Computed values

When the (010) surface plane of Fe$_5$Ni$_6$Cu (#65) (t$_{film}$ = 5.3 Å) is calculated with DFT (PBEsol), the mean distance to the nearest neighbour is 2.447 Å, the distance between the film's outermost nuclei is 3.587 Å and the shortest distance between two atoms is 2.430 Å.

We ran r2SCAN meta-GGA on the (001) surface plane of BaPtGa (#198) (t$_{film}$ = 13.6 Å) and found that its mean distance to the nearest neighbour is 2.659 Å, its distance between the film's outermost nuclei is 11.96 Å and its shortest distance between two atoms is 2.390 Å.

When the (10-10) surface of Pd6Ge2As (P-62m) (11.9 Å film) is calculated with r2SCAN meta-GGA, the mean distance to the nearest neighbour is 2.500 Å, the distance between the film's outermost nuclei is 10.00 Å and the shortest distance between two atoms is 2.438 Å.

We ran r2SCAN meta-GGA on the (001) surface plane of LaPd$_4$Sn$_2$ (#136) (t$_{film}$ = 6.3 Å) and found that its mean distance to the nearest neighbour is 2.720 Å, its distance between the film's outermost nuclei is 4.480 Å and its shortest distance between two atoms is 2.600 Å.

When the (10$\bar{1}$0) surface plane of Y$_3$FeAl$_3$Sn$_2$ (#189) (t$_{film}$ = 18.6 Å) is calculated with r2SCAN meta-GGA, the mean distance to the nearest neighbour is 2.734 Å, the distance between the film's outermost nuclei is 17.08 Å and the shortest distance between two atoms is 2.573 Å.

When a (001)-oriented slab of La$_2$Au$_4$Ag$_3$ (thickness ≈ 7 Å, indices referred to the ordered cell, Pt substituted for the outermost Au) is calculated with DFT (PBEsol), the mean distance to the nearest neighbour is 2.829 Å, the height between the outermost atoms is 4.802 Å and the distance from a replaced site to the nearest atom of the rest of the film is 2.754 Å.

We ran r2SCAN meta-GGA on a 2D slab of In$_4$SeS$_3$ and found that its mean distance to the nearest neighbour is 2.544 Å, its height between the outermost atoms is 5.280 Å, its lattice constant a is 3.919 Å, its lattice constant b is 6.783 Å, its mean distance from Se to its 3 nearest neighbours is 2.633 Å and its mean distance from S to its 3 nearest neighbours is 2.534 Å.

When the (100) surface plane of K$_2$MgGeS$_4$ (#121) (t$_{film}$ = 3.8 Å) is calculated with HSE06 hybrid DFT, the mean distance to the nearest neighbour is 2.504 Å, the distance between the film's outermost nuclei is 2.213 Å and the shortest distance between two atoms is 2.242 Å.

When the (110) surface plane of Sc$_2$IrCo (#225) (t$_{film}$ = 6.7 Å) is calculated with r2SCAN meta-GGA, the mean distance to the nearest neighbour is 2.704 Å, the distance between the film's outermost nuclei is 4.566 Å and the shortest distance between two atoms is 2.645 Å.

When the (010) surface plane of Ba$_4$SbBr$_5$ (#12) (t$_{film}$ = 9.8 Å) is calculated with HSE06 hybrid DFT, the mean distance to the nearest neighbour is 3.212 Å, the distance between the film's outermost nuclei is 8.325 Å and the shortest distance between two atoms is 3.155 Å.

We ran HSE06 hybrid DFT on the (010) surface of Ga2AlP2Sb (Imm2) (12.0 Å film) and found that its mean distance to the nearest neighbour is 2.403 Å, its distance between the film's outermost nuclei is 10.46 Å and its shortest distance between two atoms is 2.357 Å.

We ran r2SCAN meta-GGA on the (100) surface plane of Pd$_{13}$Ni$_2$ (#2) (t$_{film}$ = 9.3 Å) and found that its mean distance to the nearest neighbour is 2.626 Å, its distance between the film's outermost nuclei is 8.668 Å and its shortest distance between two atoms is 2.521 Å.

When a (0001) film of Fe7Ni2 (about 7 Å thick ({111} on the underlying cubic axes), with Ru for the outermost Fe) is calculated with DFT (PBEsol), the mean distance to the nearest neighbour is 2.358 Å, the height between the outermost atoms is 6.179 Å and the distance from a replaced site to the nearest atom of the rest of the film is 2.360 Å.

We ran r2SCAN meta-GGA on the (100) surface of Ti2NbAl5 (I4/mmm) (7.8 Å film) and found that its mean distance to the nearest neighbour is 2.738 Å, its distance between the film's outermost nuclei is 6.002 Å and its shortest distance between two atoms is 2.667 Å.

When the (010) surface of Au5Cu (Cmmm) (12.2 Å film) is calculated with r2SCAN meta-GGA, the mean distance to the nearest neighbour is 2.783 Å, the distance between the film's outermost nuclei is 9.931 Å and the shortest distance between two atoms is 2.757 Å.

We ran r2SCAN meta-GGA on the (11$\bar{2}$0) surface plane of Cu$_3$Al (#156) (t$_{film}$ = 6.6 Å) and found that its mean distance to the nearest neighbour is 2.451 Å, its distance between the film's outermost nuclei is 5.659 Å and its shortest distance between two atoms is 2.376 Å.

We ran r2SCAN meta-GGA on the (110) surface plane of Ca$_4$Mg (#87) (t$_{film}$ = 20.3 Å) and found that its mean distance to the nearest neighbour is 3.453 Å, its distance between the film's outermost nuclei is 18.72 Å and its shortest distance between two atoms is 3.421 Å.

When the (110) surface of Mg4Au3Ga (P4/mmm) (6.9 Å film) is calculated with r2SCAN meta-GGA, the mean distance to the nearest neighbour is 2.782 Å, the distance between the film's outermost nuclei is 4.974 Å and the shortest distance between two atoms is 2.726 Å.

We ran HSE06+D3 on a 2D slab of AsSe$_2$ (#5) (2-layer) and found that its mean distance to the nearest neighbour is 2.363 Å, its height between the outermost atoms is 8.301 Å and its mean spacing of the layers is 5.322 Å.

We ran r2SCAN meta-GGA on the (100) surface plane of SrRuSb$_2$ (#129) (t$_{film}$ = 4.4 Å) and found that its mean distance to the nearest neighbour is 2.749 Å, its distance between the film's outermost nuclei is 3.837 Å and its shortest distance between two atoms is 2.497 Å.

When the (101) surface plane of Ruddlesden-Popper Sr$_3$Fe$_2$O$_6$ (t$_{film}$ = 3.7 Å) is calculated with r2SCAN meta-GGA (remark: not the ground state), the mean distance to the nearest neighbour is 2.060 Å, the distance between the film's outermost nuclei is 3.224 Å and the shortest distance between two atoms is 1.862 Å.

We ran DFT (PBEsol) on the (110) surface plane of La$_2$Ni (#12) (t$_{film}$ = 10.5 Å) and found that its mean distance to the nearest neighbour is 2.634 Å, its distance between the film's outermost nuclei is 9.744 Å and its shortest distance between two atoms is 2.520 Å.

We ran HSE06 hybrid DFT on the (100) surface plane of In$_4$GaP$_5$ (#119) (t$_{film}$ = 8.2 Å) and found that its mean distance to the nearest neighbour is 2.475 Å, its distance between the film's outermost nuclei is 6.812 Å and its shortest distance between two atoms is 2.340 Å.

When the (11$\bar{2}$0) surface plane of MgCdTe$_2$ (#160) (t$_{film}$ = 9.2 Å) is calculated with HSE06 hybrid DFT, the mean distance to the nearest neighbour is 2.762 Å, the distance between the film's outermost nuclei is 7.433 Å and the shortest distance between two atoms is 2.729 Å.